Formula  Space group  System  Theory  Remark  Result
KLiZn2O3  P42/mnm  -  r²SCAN  -  nearest-neighbour Li–O distance 1.92 Å; nearest-neighbour Zn–O distance 1.93 Å; nearest-neighbour K–O distance 2.92 Å
GaZnKCl$_{4}$  P2$_{1}$/m  -  r2SCAN+rVV10  -  hole mass 5° off the ab-plane normal 1.4 mₑ; effective hole mass parallel to b 1.7 mₑ; effective mass of holes at 5° to the a-axis 3.8 mₑ
Bi$_{2}$PdFeZr$_{2}$  I$\bar{4}$2d  57Fe Mössbauer spectrum  r²SCAN  -  Fe IS vs. α-Fe 0.25 mm/s; ΔE$_{Q}$(Fe) 0.07 mm/s; principal component of the electric field gradient at the iron site 0.43 ×10²¹ V/m²; η$_{Q}$(Fe) 0.00
PaSm$_{2}$K$_{2}$Se$_{6}$  C2/m  -  r2SCAN+rVV10  4f levels left out  theoretical energy band gap 0.71 eV
Ba2Pd2Au15  R-3m  -  r²SCAN  -  plasma energy 4.48 eV; √⟨v_F²⟩ 7.43 ×10⁵ m/s; ρλ 19.4 ×10⁻¹⁶ Ω m²; smallest principal plasma frequency 4.13 eV; maximum Drude plasma frequency 5.10 eV; resistivity–mean free path product along the best axis 15.3 ×10⁻¹⁶ Ω m²
AlPt$_{2}$Y$_{2}$  C2/c  -  r²SCAN  -  plasma energy 3.13 eV; √⟨v_F²⟩ 3.42 ×10⁵ m/s; ρλ 18.8 ×10⁻¹⁶ Ω m²; smallest principal plasma frequency 2.51 eV; maximum Drude plasma frequency 3.72 eV; resistivity–mean free path product along the best axis 14.3 ×10⁻¹⁶ Ω m²
InBa$_{2}$O$_{3}$I  P4/nmm  -  r2SCAN+rVV10  -  atomic volume 21.7 A^3/atom
In$_{2}$Ba$_{2}$Sb$_{3}$  C2/m  -  r2SCAN+rVV10  -  plasma energy 1.44 eV; √⟨v_F²⟩ 3.93 ×10⁵ m/s; ρλ 101 ×10⁻¹⁶ Ω m²; smallest principal plasma frequency 0.71 eV; maximum Drude plasma frequency 1.97 eV; resistivity–mean free path product along the best axis 61.3 ×10⁻¹⁶ Ω m²
HfCo2SiB  I4mm  -  r²SCAN  metallic, and in good metals electrons carry most of the heat  Pugh's ductility index (B/G) 1.59; longitudinal wave velocity 6.60 km s⁻¹; v$_{t}$ 3.86 km s⁻¹; v$_{m}$ 4.28 km s⁻¹; Debye temp. 565 K; κ$_{L}$,min 1.6 W/(m·K)
Ra3CaU2O9  P-3m1  -  HSE  -  theoretical energy band gap 3.88 eV
Tc$_{3}$Sr$_{4}$O$_{10}$  I4/mmm  -  HSE  -  theoretical energy band gap 2.83 eV
ZnPdBa  P2$_{1}$3  -  r²SCAN  -  ⟨q$_{Bader}$⟩(Ba) 1.21 e; ⟨q$_{Bader}$⟩(Pd) -1.10 e; ⟨q$_{Bader}$⟩(Zn) -0.11 e